{"formula": "hcp osmium", "xc": "r²SCAN", "density [g/cm³]": 22.54, "cohesive energy [eV/atom]": 8.12, "states at Fermi level [per eV per atom]": 0.58, "observed": "density 22.48 g/cm³ (directly measured), cohesive energy 783 kJ/mol (enthalpy of atomisation at 298 K)"}
{"formula": "cubic rubidium magnesium trifluoride", "xc": "G0W0 with spin-orbit coupling", "calculated band gap [eV]": 12.22}
{"formula": "ReNiIr", "sg": "Ama2", "xc": "r²SCAN", "density [g/cm³]": 18.50, "energy above competing phases [meV/atom]": -23, "cohesive energy [eV/atom]": 6.60, "states at Fermi level [per eV per atom]": 0.66}
{"formula": "LaNb2Ga4", "sg": "#139", "case": "ISPIN = 1", "xc": "r²SCAN", "bulk modulus [GPa]": 116}